First-principles data

bare Pt(111) surface, one impact of a neutral 6.8 eV Xe atom, polar angle of incidence 30°, impact parameters of 1.00 Å and 1.90 Å with respect to two first-layer Pt atoms, surface temperature 0 K, depth counted downward from the top host atom by r²SCAN molecular dynamics (remark: one trajectory, not a mean) -> projectile KE after 118.4 fs 1.27 eV, projectile KE after 160.4 fs 1.85 eV, projectile KE after 196.4 fs 2.12 eV, projectile KE after 232.4 fs 2.19 eV, projectile KE after 304.4 fs 2.13 eV, projectile KE after 340.4 fs 2.10 eV
bare W(100), one impact of a neutral 25 eV He atom, incident along the normal, on a line that passes 0.81 Å from W at the top and 1.67 Å from W 1.5 Å below the top, slab at 0 K, depths below the host's highest atom, negative above it by r²SCAN molecular dynamics (remark: one trajectory, not a mean) -> projectile KE after 0.4 fs 24.98 eV, projectile KE after 2.2 fs 24.92 eV, projectile KE after 4.1 fs 24.78 eV, projectile KE after 6 fs 23.84 eV, projectile KE after 8 fs 14.86 eV, projectile KE after 10.5 fs 18.24 eV